- EuIr2Ge2 (I4/mmm, No. 139): DFT-r2SCAN principal EFG component V_zz at the Eu site -11.1 ×10²¹ V/m², EFG asymmetry parameter η at the Eu site 0.00, Eu quadrupolar coupling constant C_Q (absolute value) 243 MHz, highest nuclear quadrupole resonance frequency of europium 72.8 MHz, principal EFG component V_zz at the Ge site 4.91 ×10²¹ V/m², EFG asymmetry parameter η at the Ge site 0.00
- In2SnTe (I-42d, No. 122): r²SCAN+rVV10 principal EFG component V_zz at the In site -20.3 ×10²¹ V/m², EFG asymmetry parameter η at the In site 0.45, In quadrupolar coupling constant C_Q (absolute value) 379 MHz, highest nuclear quadrupole resonance frequency of indium 62.2 MHz, principal EFG component V_zz at the Sn site -0.87 ×10²¹ V/m², EFG asymmetry parameter η at the Sn site 0.00
- Cs2RbSr2Br7 (I4/mmm, No. 139): r²SCAN+rVV10 principal EFG component V_zz at the Cs site -4.00 ×10²¹ V/m², EFG asymmetry parameter η at the Cs site 0.00, Cs quadrupolar coupling constant C_Q (absolute value) 0.332 MHz, highest nuclear quadrupole resonance frequency of cesium 0.071 MHz, principal EFG component V_zz at the Rb site 0.56 ×10²¹ V/m², EFG asymmetry parameter η at the Rb site 0.00
- Ba8Sr3CaW4O24 (P-1): DFT-r2SCAN principal EFG component V_zz at the Ca site 0.67 ×10²¹ V/m², EFG asymmetry parameter η at the Ca site 0.48, Ca quadrupolar coupling constant C_Q (absolute value) 0.656 MHz, highest nuclear quadrupole resonance frequency of calcium 0.137 MHz
- AcNiRuO6 (P312): r²SCAN+U principal EFG component V_zz at the Ru site 4.22 ×10²¹ V/m², EFG asymmetry parameter η at the Ru site 0.00, Ru quadrupolar coupling constant C_Q (absolute value) 46.9 MHz, highest nuclear quadrupole resonance frequency of ruthenium 14.1 MHz, principal EFG component V_zz at the O site -7.92 ×10²¹ V/m², EFG asymmetry parameter η at the O site 0.90
- KSbCl6 (C2/c): r²SCAN+rVV10 principal EFG component V_zz at the K site -0.53 ×10²¹ V/m², EFG asymmetry parameter η at the K site 0.29, K quadrupolar coupling constant C_Q (absolute value) 0.767 MHz, highest nuclear quadrupole resonance frequency of potassium 0.389 MHz, principal EFG component V_zz at the Sb site -2.87 ×10²¹ V/m², EFG asymmetry parameter η at the Sb site 0.46
- ordered CaRuSn0.5Si0.5 (P4mm, No. 99): DFT-r2SCAN principal EFG component V_zz at the Ru site 7.82 ×10²¹ V/m², EFG asymmetry parameter η at the Ru site 0.18, Ru quadrupolar coupling constant C_Q (absolute value) 86.9 MHz, highest nuclear quadrupole resonance frequency of ruthenium 25.9 MHz, principal EFG component V_zz at the Sn site -4.27 ×10²¹ V/m², EFG asymmetry parameter η at the Sn site 0.00
- MgTi2Ga2 (P4/mbm, No. 127): DFT-r2SCAN principal EFG component V_zz at the Mg site 0.41 ×10²¹ V/m², EFG asymmetry parameter η at the Mg site 0.00, Mg quadrupolar coupling constant C_Q (absolute value) 2.00 MHz, highest nuclear quadrupole resonance frequency of magnesium 0.599 MHz, principal EFG component V_zz at the Ti site 4.55 ×10²¹ V/m², EFG asymmetry parameter η at the Ti site 0.12
- NdGaGe2O7 (P21/c): DFT-r2SCAN principal EFG component V_zz at the Ga site -4.80 ×10²¹ V/m², EFG asymmetry parameter η at the Ga site 0.96, Ga quadrupolar coupling constant C_Q (absolute value) 19.8 MHz, highest nuclear quadrupole resonance frequency of gallium 11.3 MHz
- SrY2Si6 (P6/mmm, No. 191): DFT-r2SCAN principal EFG component V_zz at the Si site -2.12 ×10²¹ V/m², EFG asymmetry parameter η at the Si site 0.50
- TlAgNpSe3 (Cmcm): r²SCAN+rVV10 principal EFG component V_zz at the Tl site 3.43 ×10²¹ V/m², EFG asymmetry parameter η at the Tl site 0.90, principal EFG component V_zz at the Ag site -4.21 ×10²¹ V/m², EFG asymmetry parameter η at the Ag site 0.00
- Y3Ru2Ga4 (C2/m, No. 12): DFT-r2SCAN principal EFG component V_zz at the Ru site 3.98 ×10²¹ V/m², EFG asymmetry parameter η at the Ru site 0.71, Ru quadrupolar coupling constant C_Q (absolute value) 44.2 MHz, highest nuclear quadrupole resonance frequency of ruthenium 12.3 MHz